Fe4Co3Pt intermetallic (Cmmm), -2% strain applied along the [010] axis by DFT (PBEsol) → length of lattice vector a 6.514 angstrom, cell parameter along the b axis 7.542 angstrom, lattice constant c 3.777 angstrom, volumetric mass density 10.65 g/cc, mean nearest-neighbour distance 2.444 angstrom, minimum first-shell distance around Fe 2.400 angstrom
ferroelectric lithium metatantalate, ε_biax = -2.4% in the (11-20) plane by DFT (PBEsol) → length of lattice vector a 5.054 angstrom, lattice constant c 13.41 angstrom, volumetric mass density 7.778 g/cc, mean nearest-neighbour distance 1.918 angstrom, minimum first-shell distance around O 1.896 angstrom, longest O bond length in the first coordination shell 2.279 angstrom [expt.: unstrained LiTaO3 (R3c): density 7.4564 g/cm³ (single crystal); unstrained LiTaO3 (rhombohedral R3c): a = 5.154, c = 13.784 Å]